| Compound | Symmetry | Case | Theory | Remark | Result |
|---|---|---|---|---|---|
| Fe1 Ga1 V1 (110) | I4mm | thickness t = 6.0 Å | r2SCAN | - | mean density of states in a window of roughly ±0.2 eV centred on EF 1.059 states/eV per atom |
| SrCu3 | R-3m | (11-20) surface, 8.3 Å film | vdW-DF-cx | - | mean density of states in a window of roughly ±0.2 eV centred on EF 0.421 states/eV per atom |
| Cr1 W1 (001) | Imma | thickness t = 4.3 Å | HSE06 | - | mean density of states in a window of roughly ±0.2 eV centred on EF 0.877 states/eV per atom |
| Ru5 Ta4 Zn1 (110) | P4/mmm | thickness t = 8.9 Å | vdW-DF3-opt1 | doubtful | mean density of states in a window of roughly ±0.2 eV centred on EF 0.606 states/eV per atom |
| Bi3 Pd2 Sr2 | C2/m | - | PBEsol | - | mean density of states in a window of roughly ±0.2 eV centred on EF 0.514 states/eV per atom; VRH shear modulus G 18.28 GPa; Young's modulus E in the Hill approximation 49.37 GPa; Poisson's ratio (Hill) 0.351; polycrystalline longitudinal sound velocity 2.975 km/s; transverse acoustic velocity vT in polycrystalline form 1.427 km/s |
| TaW6 | R-3 | (10-10) surface, 10.3 Å film | HSE06 | - | mean density of states in a window of roughly ±0.2 eV centred on EF 0.472 states/eV per atom |
| Pd3In | P63/mmc | (0001) surface, 20.4 Å film | rev-vdW-DF2 | - | mean density of states in a window of roughly ±0.2 eV centred on EF 0.841 states/eV per atom |
| Sc2Ni2Si | Immm | (100) surface, 7.8 Å film | HSE06 | doubtful: the k-mesh, or the interpolation on it, may be too coarse | mean density of states in a window of roughly ±0.2 eV centred on EF 0.578 states/eV per atom |
| Cu6Zn5Ge | P2/m | (001) surface, 6.4 Å film | r2SCAN | doubtful | mean density of states in a window of roughly ±0.2 eV centred on EF 0.310 states/eV per atom |
| Sc3Zr | P4/mmm | (110) surface, 6.8 Å film | PBEsol | - | mean density of states in a window of roughly ±0.2 eV centred on EF 2.204 states/eV per atom |
| Ag2 Ir1 Y3 (10-10) | P-3m1 | thickness t = 4.3 Å | r2SCAN | - | mean density of states in a window of roughly ±0.2 eV centred on EF 0.876 states/eV per atom |
| RuCo4Al5 | - | (101) film, about 11 Å thick ({510} on the underlying cubic axes) | BEEF-vdW | - | mean density of states in a window of roughly ±0.2 eV centred on EF 0.553 states/eV per atom; spin polarisation near the Fermi level -7.28 %; max. atomic spin moment ms 1.465 Bohr magnetons |
| Ag1 Pd1 Zr1 | I4mm | - | rev-vdW-DF2 | - | mean density of states in a window of roughly ±0.2 eV centred on EF 0.493 states/eV per atom; mean Fermi speed 4.412 10⁵ m/s |
| Ge2 La1 Pd1 Si1 | - | (100)-oriented film, ~11 Å thick, indexed on the ordered crystal's axes, outermost La replaced by Y | PBEsol | - | mean density of states in a window of roughly ±0.2 eV centred on EF 0.339 states/eV per atom |
| Mg4La2AuAg | Amm2 | (110) surface, 4.0 Å film | WC | doubtful | mean density of states in a window of roughly ±0.2 eV centred on EF 0.839 states/eV per atom |
| Mg5 Y1 (101) | P4/mmm | thickness t = 13.3 Å | r2SCAN | - | mean density of states in a window of roughly ±0.2 eV centred on EF 0.693 states/eV per atom |